CsLuHf₂O₆ (P-31m)
functional: a learned potential
MLIP-relaxed energy of the most stable alternative polymorph from a structure search relative to the MLIP-relaxed crystal: -16 meV/atom